Calculated properties

* MnCa2N3 [#2]: PET-OMat-S (machine-learned potential) lowest optical phonon frequency at Γ (imaginary shown as negative) 123.7 1/cm
* KLi2As [Pmmn]: DFT-HSE06 calculated VBM–CBM gap 1.4 eV
* Al3Fe3Cu2 [#71]: DFT-PBEsol density of states within about 0.4 eV of the Fermi energy 0.940 states/eV per atom, spin polarisation near the Fermi level -49.48 %, maximum local spin moment 1.426 μ_B
* BiZrHfSb [#164], (11-20) facet, 8.2 Å thick: DFT-PBEsol γ_surf 1.1 J/m2
* Ag6InAl [R-3], Pb substituting for In, 1 in 4: DFT (LDA) density of states within about 0.4 eV of the Fermi energy 0.276 states/eV per atom
* NbRbCl6 [#148], (11-20) facet, 9.4 Å thick: N12-SX EA 4.7 eV
* Sn2VTiS8 [#10], atomically thin sheet, 1L nanosheet: HSE06+D3(BJ) (remark: doubtful) EA 6.1 eV
* double perovskite NiMnLa2O6 [#14], neutral oxygen self-interstitial (O(i)), 40 atoms per supercell, pure elements as reference: DFT-HSE06 (remark: doubtful: the cells may differ in a second way, such as a distortion that only some of them made, so their differences needn't come from the stated change) ΔEf 2.3 eV
* MoTa3Si2 [#42]: r2SCAN+SOC density of states within about 0.4 eV of the Fermi energy 0.619 states/eV per atom
* PdTiP [#62]: DFT-PBEsol elastic Debye temperature θD 437.0 K
* ReW3SSe7 [#1], scandium-on-tungsten substitution (Sc(W)) (next to 2 S and 4 Se), substitution level 1/6: r2SCAN+D3(BJ) (remark: doubtful: the cell's symmetry or starting geometry may have kept it from a lower structure) substitution energy -1.2 eV
* Bi2Li3La3Sb2 [#82]: DFT-PBEsol volume per atom 25 A^3/atom
* ZnBeTe2 [#26], neutral zinc-on-tellurium antisite (Zn(Te)) (site 1 of 2), 32 atoms per supercell: DFT-HSE06 (remark: doubtful: the result may have an error that comes from the set-up or the analysis) maximum local spin moment 0.207 μ_B
* W4VNb5 [#123], (101) facet, 9.4 Å thick: HISS density of states within about 0.2 eV of the Fermi energy 0.680 states/eV per atom
* CrMo2W [#216], antimony-on-chromium substitution (Sb(Cr)), substitution level 1/8: DFT-HSE06 (remark: doubtful: a hybrid seldom loses a moment, so this one has probably kept a false state from its start) calculated energy of the lowest unoccupied state relative to the highest occupied state 0.000 eV, cell spin magnetic moment 0.000 μ_B, maximum local spin moment 0.001 μ_B
* MnSe [#166], neutral selenium-on-manganese antisite (Se(Mn)) (7-fold site), 24 atoms per supercell: HSEsol (remark: not the ground state) cell spin magnetic moment 50.91 μ_B, maximum local spin moment 4.553 μ_B
* ordered In0.8Ga0.2As [#87]: DFT (LDA) density of states within about 0.4 eV of the Fermi energy 0.517 states/eV per atom
* Pd9Ag2Sn [P4/mmm], In substituting for Sn, 1 in 4: BEEF-vdW substitution energy 0.2 eV
* In3S4 [I41/amd], Ge substituting for In (6-fold site), 1 in 12: DFT-HSE06 (remark: doubtful: this method may have relaxed the cell to another structure than the given one) density of states within about 0.4 eV of the Fermi energy 0.137 states/eV per atom
* CaKRbH4 [#107], (100) facet, 8.8 Å thick: DFT-HSE06 calculated smallest direct gap 4.110 eV
* Y4Ge7 [#4], neutral vacant germanium site (Va(Ge)) (site 1 of 4), 44-atom supercell, Y-rich conditions: r2SCAN+rVV10 (remark: doubtful: it includes the strain energy of another functional's geometry) ΔEf -1.1 eV
* GaFe [#166], silicon-on-iron substitution (Si(Fe)) (site 1 of 3), substitution level 1/13: DFT-PBEsol density of states within about 0.4 eV of the Fermi energy 0.724 states/eV per atom, spin polarisation near the Fermi level -38.51 %, cell spin magnetic moment 19.98 μ_B, maximum local spin moment 1.781 μ_B
* Ir8BaP4 [#87], (110) facet, 22.0 Å thick: DFT-PBEsol density of states within about 0.2 eV of the Fermi energy 0.403 states/eV per atom
* YB4 [#127]: EV93 density of states within about 0.4 eV of the Fermi energy 0.116 states/eV per atom